[LDA] perovskite SrTiO3 with 1 Y for Ti and 1 interstitial H in 4 formula units, lowest arrangement found, stress-free, space group P1, pseudocubic axes a ≤ b ≤ c (remark: not checked against measurements): lattice constant a = 3.860 Å, lattice constant b = 3.921 Å, lattice constant c = 4.099 Å, volume per formula unit = 62.04 Å³, mean bond angle at the anions that join octahedra = 162.6 degrees, largest deviation of a cell angle from 90° = 0.6 degrees
[harmonic transition-state theory on r²SCAN+rVV10//rev-vdW-DF2] the reaction SiN(CH3)2* + H* → HN(CH3)2* + Si* on Si-terminated C49-TiSi2(021) (axes a < c < b) (remark: the same calculation in rev-vdW-DF2 missed its lab check on barriers; the saddle is only one stage's, and another may be higher; DFT didn't follow the whole path): log10 of the forward rate constant in s⁻¹ (200 °C, per site at unit coverages) = -4.1, log10 of the forward rate constant in s⁻¹ (300 °C, per site at unit coverages) = -1.1, log10 of the forward rate constant in s⁻¹ (400 °C, per site at unit coverages) = 0.9, log10 of the backward rate constant in s⁻¹ (300 °C, per site at unit coverages) = 4.5